DFT results

We ran r2SCAN+rVV10 on Hf(MeCp)2Me(OMe) adsorbed on amorphous SiO2 with 4.1 Si-CH3 per nm² (molecular adsorption, coverage 0.69 nm⁻²) (remark: one small patch, and a learned potential made the glass) and found that its nearest nonbonded approach of adsorbate Hf to surface H is 3.53 Å, its largest change in Hf–C bond distance upon adsorption is -0.054 Å and its largest change in C–C bond distance upon adsorption is 0.013 Å.